Rh diffusing by the vacancy mechanism in tetragonal Ti2N (P4_2/mnm) (on Ti's site, paired with a vacancy of Ti) was studied in r2SCAN, where its Rh magnetic moment in the lowest-energy configuration equals 0 Bohr magnetons, its relaxation volume in the lowest-energy state equals -4.2 Å3 and its minimum Rh-N distance in the ground state equals 2.05 angstrom.